When HfO2 (polar orthorhombic Pca2₁) doped with Sr on 3.12% of the cation sublattice and charge-balanced by vacancies on 1.56% of O sites ((111) film, -1% biaxial strain, one Hf31SrO63 SQS) is calculated with r2SCAN+rVV10, the effective coordination number of Sr is 6.3, the mean bond length of Sr is 2.428 Å, the effective coordination number of Hf is 6.7, the mean bond length of Hf is 2.122 Å, the effective coordination number of O is 3.4 and the mean bond length of O is 2.123 Å.
We ran r2SCAN ΔSCF on r2SCAN+rVV10 geometries on a surface Mo atom (bonded to 2 O and 10 Mo, and to S of the adsorbate; 1.1 Å below the adsorbate-free surface's top heavy atom) beside reacted MeSH (split into CH3S (on Mo) and H (on Mo)) on Mo(110)-(2×1)-O (θ = 1/2, 3-fold hollow sites) (adsorption density 0.89 nm⁻²) (remark: its lab check passed, but had no case like this; other products may be lower) and found that its core-level Mo 3d5/2 binding energy (from the Fermi level, calibrated to one measured line) is 228.32 eV, its core-level Mo 3d5/2 binding-energy shift (relative to the substrate's own line) is 0.43 eV, its initial-state part of the Mo 3d5/2 shift (relative to the substrate's own line) is 0.51 eV and its final-state (screening) part of the Mo 3d5/2 shift (relative to the substrate's own line) is -0.08 eV.